DFT results

crystal & space group & theory & DOS within ~0.2 eV of EF [states/eV per atom] \\
\hline
As4Te3 & R-3m, rhombohedral & HSE06 & 0.072 \\